First-principles data

HSE06 hybrid DFT gives the (110) surface of Ho3GaS6 (space group Cmc21) (ending in S over Ho, from the bulk band edges) (remark: 4f levels left out) a VBM depth below vacuum of 6.33 eV.